{"compound": "HfZrV2Te8", "space_group": "P2/m", "method": "PBE+D3(BJ)", "average nearest-neighbor distance around V (CN = 6) [Å]": 2.709}
{"compound": "ordered InGa0.5Al0.5O3", "space_group": "Cm", "system": "Zn_In center (4-fold site), 1 out of 6", "method": "PBEsol", "substitution energy [eV]": 1.55}
{"compound": "Sc2O3 (scandium sesquioxide)", "space_group": "R-3c", "system": "N_O center, 1 out of 24", "method": "PBE", "lattice parameter a [Å]": 5.375, "lattice constant c [Å]": 14.35, "average distance from the impurity site to the 4 nearest atoms [Å]": 2.187, "change in average atomic volume [%]": 0.575}
{"compound": "wurtzite zinc monosulfide", "system": "Ga_Zn center, x_Ga = 5.56%", "method": "PBEsol", "lattice parameter a [Å]": 3.798, "lattice constant c [Å]": 6.234, "average distance from the impurity site to the 4 nearest atoms [Å]": 2.452, "change in average atomic volume [%]": 1.344}
{"compound": "WTaCN", "space_group": "Pmm2", "system": "Nb_Ta center, x_Nb = 25%", "method": "LAK", "mean density of states in a window of roughly ±0.4 eV centred on EF [states/eV per atom]": 0.082}
{"compound": "ordered Hf0.5Zr0.5S2", "space_group": "P21/m", "system": "two-dimensional (2D) nanosheet, layer number N = 1", "method": "HSE06@PBE", "IP [eV]": 6.91}
{"compound": "rock-salt stannous telluride", "system": "(001) surface, 15.7 Å thick film", "method": "WC", "calculated lowest direct bandgap [eV]": 0.238, "experiment": "bulk SnTe (NaCl type, Fm-3m): band gap 0.3 eV"}
{"compound": "ordered Mg0.5Zn0.5O", "space_group": "P4/mmm", "system": "(110) surface, 8.5 Å thick film", "method": "HSE06@PBE", "electron affinity (EA) [eV]": 2.89}